GGA-PBEsol gives a neutral carbon vacancy defect (Vac_{C}) in CSi3 (space group P-4m2) (32-atom supercell) an average outward relaxation of the first-neighbor shell around the defect of -0.158 Å and a largest displacement of a host atom of 0.294 Å.

GGA-PBE predicts that neutral cadmium on the tellurium site (Cd_{Te}) in ordered Cd0.5Zn0.5Se0.5Te0.5 (space group P3m1) (36-atom supercell) has an average outward relaxation of the first-neighbor shell around the defect of 0.092 Å and a largest displacement of a host atom of 0.137 Å.

DFT-LDA predicts that a neutral K vacancy in K2TaNbO6 (space group P4/mmm) (30-atom cell) has an average outward relaxation of the first-neighbor shell around the defect of 0.029 Å and a largest displacement of a host atom of 0.061 Å.

r²SCAN predicts that neutral zirconium on the magnesium site (Zr_{Mg}) (4-fold site) in Mg2Zr3O8 (space group P63mc) (26-atom supercell) has an average outward relaxation of the first-neighbor shell around the defect of -0.021 Å and a largest displacement of a host atom of 0.363 Å.

r²SCAN gives a neutral potassium vacancy defect (Vac_{K}) in K2CaC2O6 (space group R-3m) (33-atom supercell) an average outward relaxation of the first-neighbor shell around the defect of 0.113 Å and a largest displacement of a host atom of 0.269 Å.

r²SCAN gives a neutral tin vacancy defect (Vac_{Sn}) (site 1 of 3) in ordered Si0.5Sn0.5 (space group Imm2) (30-atom supercell) an average outward relaxation of the first-neighbor shell around the defect of -0.797 Å and a largest displacement of a host atom of 2.583 Å.

GGA-PBE predicts that neutral zinc on the magnesium site (Zn_{Mg}) in ordered Mg0.25Zn0.75Te (space group P-43m) (32-atom supercell) has an average outward relaxation of the first-neighbor shell around the defect of -0.099 Å and a largest displacement of a host atom of 0.099 Å.

GGA-PBEsol predicts that a neutral O vacancy (site 1 of 3) in Ta2O5 (space group Cmmm) (28-atom cell) has an average outward relaxation of the first-neighbor shell around the defect of -0.019 Å and a largest displacement of a host atom of 0.143 Å.

GGA-PBE gives a neutral silicon vacancy defect (Vac_{Si}) in ordered TiSi0.5Ge0.5 (space group Pmmm) (32-atom supercell) an average outward relaxation of the first-neighbor shell around the defect of -0.021 Å and a largest displacement of a host atom of 0.132 Å.

GGA-PBE predicts that a neutral tantalum vacancy defect (Vac_{Ta}) (10-fold site) in Ta3GeSi5 (space group C2) (27-atom supercell) has an average outward relaxation of the first-neighbor shell around the defect of -0.069 Å and a largest displacement of a host atom of 0.148 Å.

GGA-PBE predicts that a neutral sulfur vacancy defect (Vac_{S}) (site 1 of 4) in ordered Cd0.2Zn0.8S0.8Se0.2 (space group Cm) (30-atom supercell) has an average outward relaxation of the first-neighbor shell around the defect of -0.203 Å and a largest displacement of a host atom of 0.625 Å.

GGA-PBEsol gives a neutral nitrogen vacancy defect (Vac_{N}) (site 2 of 6) in InGa5N6 (space group Cm) (36-atom supercell) an average outward relaxation of the first-neighbor shell around the defect of -0.009 Å and a largest displacement of a host atom of 0.063 Å.